Crystal & Method & Highest phonon energy [meV] \\
\hline
CaCu5-type Pt₅Sr & DFT (r2SCAN) & 29 \\